compound	space group	method	min. optical phonon freq. at Γ (imag. as negative) [cm^-1]
MnCo4Ni3	P-4m2	MEAM (force field)	146.6